[r²SCAN] MnRhSb (space group F4̄3m, #216): magnetic moment per atom = 1.22 μB per atom [experiment: saturation moment per atom 1.21 μB (C1_b half-Heusler)]